DFT results

crystal & space group & functional & volume [Å3/atom] \\
\hline
Eu2 Li1 Na3 Si8 & Ima2, No. 46 & PBE+U & 23.5 \\